- cubic CaLu₂O₄ (space group Fd3̄m, No. 227): GGA-PBEsol Voigt–Reuss–Hill shear modulus 50.48 GPa, Young's modulus (Voigt–Reuss–Hill average) 133.9 GPa, second-order elastic constant C11 173.3 GPa, second-order elastic constant C12 105.5 GPa, second-order elastic constant C44 65.93 GPa
- cubic LiNbRhGa (space group F4̄3m, No. 216): GGA-PBEsol incompressibility 167 GPa
- Sc5PdSi4 (space group P4/mmm): PBEsol+DMFT largest screened d-shell local moment in the paramagnetic phase 0.019 μB, maximum short-time (τ = 0) d-shell moment 0.767 μB, quasi-particle mass in units of the bare band mass 1.001
- MnFePtCo (space group Imm2), -3.6% uniaxial strain along [100]: BEEF-vdW magnetic moment 0.00 μB per atom